{"compound": "C", "space_group": "Fd-3m", "system": "Ge on C's site next to N on C's site, charge -1, Cs symmetry", "method": "RPBE at r2SCAN's lattice", "⟨d(N–C)⟩ over 2 C neighbors of the defect N [Å]": 1.378}